According to DFT-PBE, a (11-20)-oriented rhombohedral NbHfCN surface (R3m) (thickness t = 7.9 Å) has a work function of 3.4 eV. At the DFT-PBEsol level, a N-on-C substitution (next to 1 Si) in trigonal Pt<sub>2</sub>Si<sub>3</sub>C<sub>3</sub>Sn<sub>2</sub> (P3m1) (1 of 12 replaced) shows a substitution energy of -2.7 eV. According to DFT-PBEsol, rhombohedral AlGa<sub>3</sub>P<sub>3</sub>As (R3m) has a formation energy of -0.4 eV per atom. At the DFT (r2SCAN) level, a (11-20)-oriented rhombohedral InTl surface (R-3m) (thickness t = 8.7 Å) (remark: doubtful: it includes the strain energy of another functional's geometry) shows a surface energy of 0.3 J/m². According to DFT-PBEsol, an In-on-Si substitution in zinc-blende SiGe (with 12.5% indium) has a theoretical gap between filled and empty levels of 0.000 eV. According to DFT-PBE, Sn4SiC4Ge (I-4) has a formation energy of 0.6 eV per atom. According to DFT-PBE, a Ta-on-W substitution in tetragonal MoWO<sub>6</sub> (P4mm) (1 of 4 replaced) (remark: doubtful: it includes the strain energy of another functional's geometry) has a substitution energy of -0.6 eV. At the optB88-vdW level, a neutral Si vacancy defect in FeB-type HfSi (Pnma) (periodic cell with 32 atoms) shows a density of states within about 0.4 eV of the Fermi level of 0.416 states/eV per atom. According to DFT (LDA), a neutral S vacancy defect (site 3 of 5) in monoclinic ZnS (Cm) (30-atom cell, S-rich growth conditions) (remark: doubtful: it includes the strain energy of another functional's geometry) has a formation energy of 4.3 eV. According to r²SCAN+D3(BJ), beta-BiI has a formation energy of -0.5 eV per atom. In experiments on it, the formation enthalpy is -13.33 kcal/mol (298 K). According to DFT-PBEsol, the (100) surface of MgGaN (P4/nmm) (4.8 Å film) (remark: doubtful) has a density of states within about 0.2 eV of the Fermi level of 0.143 states/eV per atom. At the r²SCAN+D3(BJ)-ATM level, monoclinic Ta<sub>2</sub>ScYO<sub>8</sub> (P2) (remark: doubtful: it includes the strain energy of another functional's geometry) shows a formation energy of -3.5 eV per atom. According to DFT-PBEsol, tetragonal Al<sub>4</sub>CuIr (I422) (remark: doubtful) has a density of states within about 0.2 eV of the Fermi level of 0.358 states/eV per atom. According to HSE06@PBE, a (110)-oriented surface of sinoite (Si<sub>2</sub>N<sub>2</sub>O) (thickness t = 9.4 Å) has a theoretical band gap of 5.2 eV. At the DFT-PBE level, monoclinic AlIn<sub>2</sub>Cu<sub>3</sub>O<sub>6</sub> (C2/m) shows a lattice constant a of 5.541 Å, a lattice constant b of 9.617 Å, a lattice constant c of 6.075 Å, a density of 5.857 g/cm³, a mean distance to the nearest neighbour of 1.926 Å and a β of the conventional cell of 107.9 °. According to WC, a (100)-oriented orthorhombic Co<sub>2</sub>C surface (Pnnm) (thickness t = 6.5 Å) has a magnetic moment of 0.3 μB per atom. At the DFT-PBEsol level, a neutral N vacancy defect (next to 3 Ti and 3 Zr) in rhombohedral TiZrN<sub>2</sub> (R-3m) (periodic cell with 32 atoms) shows a density of states within about 0.4 eV of the Fermi level of 0.369 states/eV per atom. According to hybrid DFT (HSE06), hexagonal RbSn2AsBr2 (P-6m2, No. 187) (remark: doubtful: the step to a band edge, which was taken from another method's bands, may not hold here) has a theoretical gap between filled and empty levels of 0.000 eV. According to PET-MAD-S 1.6 (machine-learned potential), a neutral lattice vacancy (site 2 of 2) in dhcp Al (36-atom simulation cell, with respect to the elemental phases) has a formation energy of 0.7 eV. At the DFT (r2SCAN) level, a (11-20)-oriented hexagonal NiCsCl<sub>3</sub> surface (P6<sub>3</sub>/mmc) (thickness t = 14.2 Å) shows a magnetic moment of 0.4 μB per atom. According to DFT (LDA), a neutral Ti-on-P antisite in RbTiPBr2 (P-6m2) (35-atom cell, from the pure elements) (remark: doubtful: it includes the strain energy of another functional's geometry) has a formation energy of 2.7 eV. According to DFT-PBEsol, a (010)-oriented monoclinic InCuSeS surface (Cc) (thickness t = 8.0 Å) has an ionization energy of 5.1 eV. At the DFT-PBE level, tetragonal Zn<sub>2</sub>CuAg (P4/mmm) shows a volume of 15 Å³ per atom. At the BLYP level, a (100)-oriented tetragonal SnScSe<sub>2</sub>I surface (I-4m2) (thickness t = 9.0 Å) shows an ionization energy of 5.3 eV.